Computed values

crystal & space group & case & method & remark & result \\
\hline
Pd2MgSr(11-20) surface & R-3m, no. 166 & film 9.0 angstroms in thickness & PET-MAD-S 1.6 (machine-learned potential) & - & surface energy per unit area 0.99 J m⁻² \\
Rb5ClI4(100) surface & Immm, no. 71 & film 10.0 angstroms in thickness & HSE & - & ionization potential 5.96 eV \\
Zn4SeS3 & Cm & - & Stillinger-Weber (force field) & - & average volume per atom 20.7 A^3/atom \\
GaSc3N4 & Pmmm, no. 47 & Si_N (site 4 of 5), with 3.12% silicon & r²SCAN & - & total spin magnetic moment of the cell 1 Bohr magnetons; largest single-site spin moment (m_max) 0.253 Bohr magnetons \\
WNbTaSi6(010) surface & Fmm2, no. 42 & film 8.0 angstroms in thickness & HSE & doubtful & density of states N(E) averaged over approximately E_F ± 0.2 eV 0.361 states/eV per atom \\
Al4Cu5Co & C2/m, no. 12 & - & r²SCAN & - & cell parameter a 11.87 Å; b-axis lattice constant 4.030 Å; lattice constant c 6.808 Å \\
AlV7 & R-3m, no. 166 & Si_Al, sublattice concentration 1/4 & PET-MAD-S 1.6 (machine-learned potential) & - & ΔE_sub -0.69 eV \\
InPt4P & P4/mmm, no. 123 & V_In (q = 0), supercell size: 24 atoms & MS0 & - & density of states N(E) averaged over approximately E_F ± 0.4 eV 0.377 states/eV per atom \\
In4AgCuAu & P1, no. 1 & - & HSE & - & density of states N(E) averaged over approximately E_F ± 0.4 eV 0.327 states/eV per atom \\
RhLaSiN & P4/nmm, no. 129 & - & r²SCAN & - & calculated band gap 0.00 eV \\
Co5Pt4 & I4/mmm & - & MACE-MPA-0 (machine-learned potential) & - & formation energy from the elements -0.09 eV atom⁻¹ \\
Na4H8InBO8Cl2 & P-4m2, no. 115 & - & SevenNet-l3i5 (machine-learned potential) & - & VRH shear modulus G 16.15 GPa; VRH Young's modulus 41.61 GPa; frequency of the highest optical mode at Γ in the computed cell 3573 cm-1; formation energy referenced to the P4/nmm phases of Na2H4BO4Cl and Na2H4InO4Cl 0.978 meV/atom; Poisson's ratio ν_H in the Hill approximation 0.288; longitudinal wave velocity of the polycrystalline aggregate 4.740 km/s \\
Ba2Rh5Ge4 & Fmmm & neutral N interstitial, 33-atom cell, from the pure elements & GGA-PBEsol & - & defect formation enthalpy ΔH_f 0.47 eV \\
InAlTe3 & Cc & (010) surface, 19.3 Å film & N12-SX & - & calculated band gap 1.46 eV \\
RuTiP(10-10) surface & P-62m, no. 189 & film 5.4 angstroms in thickness & GGA-PBEsol & - & density of states N(E) averaged over approximately E_F ± 0.2 eV 1.055 states/eV per atom \\
NiK2Cl4(100) surface & I4/mmm, no. 139 & film 11.8 angstroms in thickness & r²SCAN & - & calculated band gap 1.10 eV \\